Calculated properties

When gaseous GeMe3(NH2) (name: aminotrimethylgermane) is calculated with G0W0@ωB97X-D3(BJ)//ωB97X-D3(BJ), the binding energy of the occupied level numbered 7 from the HOMO, degenerate sets counted once is 14.5 eV, the binding energy of the occupied level numbered 8 from the HOMO, degenerate sets counted once is 16.0 eV and the binding energy of the occupied level numbered 9 from the HOMO, degenerate sets counted once is 16.6 eV.

We ran HSE06 on r2SCAN geometries on He interstitial at the interstitial-type Frank partial dislocation in elemental silicon (#227) (Burgers vector 1/3⟨111⟩, line along ⟨110⟩, fault plane (111), core structure: 5/7 ring, with every atom fourfold, one defect per 15.4 Å of line) (remark: not checked against measurements) and found that its most stable charge state at the dislocation core with the Fermi level at mid-gap is 0.00 e and its most stable charge state in the bulk with the Fermi level at mid-gap is 0.00 e.

When a Si dangling bond (backed by three Si, a centre of the Pb family) near the interface of SiO2 on Si(001) (model 3) (0.9 Å into the Si from interface 1, total charge 0, reaction: Si-H + HF → Si-F + H2) is calculated with HISS (remark: one path at one site in one model; the products have a lower arrangement; not checked against measurements), the relative energy of the final state (zero = neutral passivated site alone + HF gas) is -0.53 eV.

We ran HSE06-D3(BJ)//r2SCAN+rVV10 on the ligand transfer O* + PF5 → O-PF4* + F*, which hands F to a top Mo atom (originally bonded to 6 O) on clean α-MoO<sub>3</sub>(010) (1.29 nm² cell) (remark: not checked against measurements; the slab may be too thin) and found that its E<sub>ads</sub> of the reactant prior to reaction (more negative = stronger binding) is -0.25 eV.

When the reaction GaCl(g) + NH2* → NH(GaHCl)* (insertion in a surface bond) at a surface Al atom on AlN(0001) surface with spectator H adatoms away from the reaction site (H on three top atoms in four, a neighbouring Al bears H, 1.00 nm² cell) is calculated with transition-state theory on RPBE//r2SCAN+rVV10 (remark: not checked against measurements; a lower path may exist; the surface rearranged as it relaxed), the common logarithm of the barrier-crossing frequency per free site, in s⁻¹, from the gas at 1 Torr and 1100 °C is -2.1, the common logarithm of the barrier-crossing frequency per free site, in s⁻¹, from the gas at 1 Torr and 1350 °C is -1.4, the common logarithm of the barrier-crossing frequency per free site, in s⁻¹, from the gas at 1 Torr and 1600 °C is -0.9, the log10 of the rate constant in s⁻¹ from the adsorbed state at 1100 °C is 4.3, the log10 of the rate constant in s⁻¹ from the adsorbed state at 1350 °C is 5.6 and the log10 of the rate constant in s⁻¹ from the adsorbed state at 1600 °C is 6.6.

When a single adsorbed Ga atom on θ-TaN(0001) bearing a full NH layer at the next N positions is calculated with rev-vdW-DF2 (remark: the same calculation in r2SCAN+rVV10 missed its lab check on barriers; an idealized termination), the minimum activation energy for surface diffusion by hopping is 0.123 eV.

We ran r2SCAN+rVV10 on a 5-atom Mn cluster on Ir(111) (lowest flat-lying form) and found that its shortest Mn-Mn bond length in the cluster is 2.80 Å, its shortest interatomic distance to Ir in the surface is 2.51 Å, its sum of the Bader charges of the cluster atoms is 2.88 e, its net Hirshfeld spin moment of the cluster is 4.6 μB and its energy to detach the cluster from the support with its shape held frozen (positive if bound) is 15.53 eV.

We ran HSE06 on S on O's site in MgO (Fm-3m) (charge +1, spin 1/2, about D2h symmetry, nucleus: Mg with 5 O at 1.95 to 2.14 Å and 1 S at 2.31 Å, 2.31 Å from the atom with the most spin, mean of 2 alike) (remark: the isotropic part lacks core polarization) and found that its isotropic HFCC of magnesium-25 is 1.73 MHz and its anisotropic ²⁵Mg hyperfine coupling constant b (A∥ = a + 2b) is -0.08 MHz.

When the reaction chd* → cyclo[CH2CHCHCHCHCH]* + H* on Mo(110) precovered with 2.3 (EtCp) per nm² (1.75 nm² cell, chd: 1,3-cyclohexadiene) is calculated with r2SCAN+rVV10//rev-vdW-DF2 (remark: the same calculation in rev-vdW-DF2 missed its lab check on clean surfaces' barriers; any barrier to entering the layer is left out), the apparent activation energy relative to the gas-phase reactant is -1.24 eV.

When an O atom (in CO; bonded to C, and to 2 Ta of the surface) of the adsorbed product of the step W(CO)5* → W(CO)4* + CO* (earlier: W(CO)6 dissociates at its bond to CO) on bare (110)-oriented tantalum surface (coverage 0.81 per nm²) is calculated with PBEsol ΔSCF on r2SCAN+rVV10 geometries (remark: its lab check passed, but had no case like this; the product may have lower forms), the O 1s BE (vs. E<sub>F</sub>, one-point calibration to experiment) is 531.72 eV.

When aqueous HF cleavage of the B-N bond of the B(NH<sub>2</sub>)<sub>2</sub>-NHB(NH<sub>2</sub>)<sub>2</sub> cluster, a model of boron nitride (3 further explicit waters, etchant at 1 mol/L, associative path) is calculated with ωB97M-V/C-PCM//B3LYP-D4 (remark: this method missed its lab check; in ωB97M-V/SMD it lies below a neighboring minimum, so is no barrier from that side), the Gibbs free energy change from the isolated reactants to the second transition state (hydrogen transfer) at 25 °C is 32.0 kJ mol⁻¹ and the G(TS3, H transfer) − G(isolated reactants) at 25 °C is 30.3 kJ mol⁻¹.

We ran HSE06-D3(BJ)//r2SCAN+rVV10 on the reaction Zr* + 4 F* + 3 H2(g) → Zr vacancy + ZrH3F(g) + 3 HF(g) at a top Zr atom (originally bonded to 6 F) on β-ZrF4(-111) (1.80 nm² cell) (remark: r2SCAN+rVV10 missed its lab check on which materials etch) and found that its energy of the overall reaction per atom removed is 8.97 eV.

When CH<sub>3</sub>Br* dissociation to CH<sub>3</sub>* + Br* over Si-terminated HfSi(210) (lattice constants b < c < a) is calculated with harmonic transition-state theory on RPBE//rev-vdW-DF2, the log10 k<sub>f</sub>(200 °C) in s⁻¹ is 4.6, the log10 k<sub>f</sub>(300 °C) in s⁻¹ is 6.0, the log10 k<sub>f</sub>(400 °C) in s⁻¹ is 7.0, the log₁₀(k_−1/s⁻¹), reverse step, per site with θ = 1 for each reacting adsorbate, T = 300 °C is -2.1 and the log10 of the reaction probability per gas-surface collision at 300 °C is -6.9.

When a shorted capacitor of polar (Pca21) Hf0.5Zr0.5O2 (001) between Ni(110) electrodes (8 cation planes thick, ordered alloy, fcc Ni strained to fit the film, abrupt single-domain model, polarization counted from cubic fluorite) is calculated with r2SCAN+rVV10 (remark: not checked against measurements), the internal electric field along the film normal (positive along the polarization) is 5.4 MV/cm.

We ran DD-r2SCAN on Cr on the Zn site in zincblende zinc(II) sulfide (#216) (net spin 4 μB at charge 0 and 5 μB at charge -1) and found that its mass-weighted displacement ΔQ between charge states 0 and -1 is 2.17 amu^½ Å and its largest atomic displacement between the 0 and -1 charge states is 0.09 Å.

We ran r2SCAN+rVV10//rev-vdW-DF2 on the reaction AlI3* → AlI2* + I* on Al/Rh-terminated RhAl(110) precovered with 15.8 Al per nm² (1.01 nm² cell) (remark: the same calculation in rev-vdW-DF2 missed its lab check on clean surfaces' barriers; the surface itself rearranges) and found that its energy barrier for the surface reaction from the adsorbed initial state is 0.03 eV and its apparent activation energy relative to the gas-phase reactant is -1.99 eV.

When a surface Al atom (bonded to 9 Al, and to Cl of the adsorbate; 0.1 Å above the adsorbate-free surface's top heavy atom) beside the adsorbed product of the step BCl3 → BCl2* + Cl* on bare (111)-oriented aluminum surface (coverage 0.91 per nm²) is calculated with RPBE ΔSCF on r2SCAN+rVV10 geometries (remark: its lab check passed, but had no case like this; the product may have lower forms), the Al 2p3/2 BE (vs. E<sub>F</sub>, one-point calibration to experiment) is 73.09 eV and the Al 2p3/2 binding energy shift relative to the substrate peak is 0.44 eV.

When interstitial Ti in diamond-cubic Ge (Fd-3m) (at the measured lattice, charge +2, spin 1, about C3v symmetry, nucleus: Ge with 4 Ge at 2.43 to 2.52 Å and 1 Ti at 2.61 Å, 2.61 Å from the atom with the most spin) is calculated with HSE06, the site spin magnetisation (Voronoi-cell integration) is 0.052 electrons, the atomic s spin population ρ<sub>s</sub> (PAW sphere) is -0.001 electrons, the N<sub>p</sub>↑ − N<sub>p</sub>↓ in the atom's PAW sphere is 0.013 electrons and the atomic d spin population ρ<sub>d</sub> (PAW sphere) is 0.003 electrons.

When SiI<sub>2</sub>OCH<sub>3</sub> adsorbed on a silicon-terminated NbSi<sub>2</sub>(10-12) slab precovered with 11.7 oxygen atoms per nm² (1.53 nm² cell) is calculated with optB88-vdW//rev-vdW-DF2 (remark: the same calculation in rev-vdW-DF2 missed its lab check on clean surfaces; the surface itself rearranges; the layer rearranges into a lower form than its reference; may include a further rebuilding of the surface), the formation energy with gas-phase CH<sub>4</sub>, H<sub>2</sub>O, SiH<sub>4</sub>, HI and H<sub>2</sub> molecules as reference is -3.07 eV.

When CH<sub>3</sub>OH* dissociation into CH<sub>2</sub>OH* + H* on the Rh(211) surface at an acac coverage of 1.7 nm⁻² (1.78 nm² cell, acac: acetylacetonate) is calculated with RPBE//rev-vdW-DF2 (remark: not checked against measurements), the reaction energy at infinite separation of the adsorbed species is 0.15 eV.

When interstitial H in amorphous In-Nb oxide (In:Nb = 5:1) (mean over 6 sites with 3 In around the hydroxyl's O, Fermi level at the conduction band minimum, against ½H2) is calculated with HSE06 (remark: a learned potential made the glass; not checked against measurements; single trapped electrons weren't searched, and may be lower in hybrids), the formation energy in charge state +1 is -0.72 eV.

When the antimony recoil atom in aluminium antimonide (#216) (bonded to 4 Al, 144-atom cell at 0 K, kicked about 3° off [111], 68° from pointing at a bonded neighbour, on a line that passes 2.3 Å from the Al atom 4.6 Å ahead, one trajectory after a recoil of 13.1 eV) is calculated with r2SCAN molecular dynamics, the potential energy relative to the perfect crystal at 7.68 fs is 0.41 eV, the potential energy relative to the perfect crystal at 10.18 fs is 0.64 eV, the potential energy relative to the perfect crystal at 15.28 fs is 1.15 eV, the potential energy relative to the perfect crystal at 23.14 fs is 1.89 eV, the potential energy relative to the perfect crystal at 34.1 fs is 2.99 eV and the potential energy relative to the perfect crystal at 52.11 fs is 5.66 eV.

When the surface dissociation step H<sub>2</sub>(ad) → 2 H(ad) on ruthenium(0001) with a pre-existing chlorine coverage of 6.9 atoms per nm² (1.02 nm² cell) is calculated with harmonic transition-state theory on r2SCAN+rVV10//rev-vdW-DF2 (remark: the same calculation in rev-vdW-DF2 missed its lab check on clean surfaces' barriers), the log10 k<sub>f</sub>(200 °C) in s⁻¹ is 11.2, the log10 k<sub>f</sub>(300 °C) in s⁻¹ is 10.9, the log10 k<sub>f</sub>(400 °C) in s⁻¹ is 10.7 and the log₁₀(k_−1/s⁻¹), reverse step, per site with θ = 1 for each reacting adsorbate, T = 300 °C is 8.3.

When Cl on the C site complexed with P on the C site in 4H-carborundum (in its lowest form at each charge) is calculated with DD-r2SCAN (remark: the pair may not be bound; not checked against measurements), the V<sub>rel</sub> (q = +1, E<sub>F</sub> = VBM) is 25.0 Å3, the charge-state +1 relaxation volume, Fermi level pinned to the conduction band edge is 25.5 Å3, the gradient of formation energy against tensile biaxial strain, (001) plane, charge +1, p-type limit (E<sub>F</sub> at VBM) is -679 meV/%, the lowest slope of formation energy vs. tensile strain among defect orientations, uniaxial stress along [100], charge +1, Fermi level at the valence band maximum is -309 meV/% and the max. dE_f/dε over orientations (uniaxial stress ∥ [100], tensile ε > 0, q = +1, E<sub>F</sub> = E<sub>VBM</sub>) is -243 meV/%.